DFT results

monoclinic RbKMnSe2S (C2/m); r2SCAN+rVV10; b-axis electron effective mass: 1.5 m_e; electron effective mass along a direction 21° from the reciprocal axis c*: 16 m_e; electron effective mass at 3° from [10−1]: 40 m_e
orthorhombic LiCu2O2 (lithium copper oxide) (Pnma); r²SCAN; shortest Cu–O bond length: 1.85 Å; shortest Li–O bond length: 2.05 Å
tetragonal Ag4SbTe (P4/mmm); r²SCAN; main component Vzz of the EFG tensor at Te: 19.1 ×10²¹ V/m²; EFG asymmetry (Te): 0.00
Rb4Cd2PbGe (Amm2); r2SCAN shifted to the HSE06 gap; refractive index n along [100] at λ = 589 nm: 4.49; nb(589 nm): 2.43; refractive index nc at 589 nm: 4.70
Y6CP2Se3 (C2/m); r²SCAN; bare conduction-electron plasma energy Ep: 3.72 eV; smallest principal Drude plasma energy ħω_p: 3.21 eV; lowest volume plasmon energy Ep: 1.47 eV; spectral width of the transmission window above the plasmon: 0.00 eV; opaque-surface solar absorptance α_sol: 64 %; VLT (10 nm film): 63 %
Bi2Mo3O12 (P21/c); r²SCAN; number of 2p electrons per oxygen atom in filled states: 4.8; occupied O 2p band center relative to the valence band maximum: -2.61 eV
tetragonal intermetallic Lu2HfIr3 (P4/mmm); r²SCAN; formation energy from the elements: -1.0 eV atom⁻¹
tetragonal intermetallic La3Ag2Au (P4/mmm); r²SCAN; formation energy from the elements: -0.5 eV atom⁻¹
tetragonal NiSc2N2 (nickel scandium nitride) (I4/mmm); r²SCAN; magnitude of e²qQ/h at the Sc site: 19.2 MHz; Sc NQR frequency ν_NQR (highest line): 4.11 MHz; main component Vzz of the EFG tensor at N: 1.90 ×10²¹ V/m²; EFG asymmetry (N): 0.00; magnitude of e²qQ/h at the N site: 0.937 MHz; N NQR frequency ν_NQR (highest line): 0.703 MHz
trigonal CsAgSiF6 (P312); r²SCAN; ΔE(VB1–VB2): 0.00 eV
tetragonal intermetallic SrY4Pd5 (P4/mmm); r²SCAN; volume-normalized absorption cross section of a small nanosphere in water (400–700 nm): 33 μm²/μm³; volume-normalized absorption cross section of a small nanosphere in water (700–1350 nm): 7.6 μm²/μm³
rhombohedral intermetallic Sc4PdGaAl2 (R-3m); r²SCAN; spectral reflectance R(λ) at 450 nm: 46 %; spectral reflectance R(λ) at 550 nm: 50 %; spectral reflectance R(λ) at 633 nm: 50 %; spectral reflectance R(λ) at 650 nm: 50 %